We ran HSE on Be on Ga's site next to P on N's site in wurtzite GaN (space group P63mc) (charge 0, spin 1/2, about Cs symmetry, nucleus: N with 1 Be at 1.74 Å and 3 Ga at 1.94 to 1.97 Å, 3.02 Å from the atom with the most spin) (remark: the sign means little, as η is near 1) and found that its CQ(¹⁴N) is -0.81 MHz and its EFG asymmetry parameter η is 0.98.